{"formula": "Sr2SbO2(PO4)", "sg": "P21", "xc": "r2SCAN", "net moment [μB/atom]": 0.00}